Calculated properties

Compound; Case; Method; Remark; I_IR per cell (E ⊥ surface) [km/mol]
hydroxylated (101) face of α-cristobalite SiO2 with 4.9 OH nm⁻² present as single silanols; "band of the bend of CH bonded to two C and Hf (the 5th highest in wavenumber of 7 such; one mode per cell) at the reacting site after the step O-H* + Hf(MeCp)2Me(OMe) → O-Hf(MeCp)Me(OMe)* + MeCpH, 1.6 nm² cell"; GGA-PBEsol; "not checked against measurements; the product may have lower forms"; 18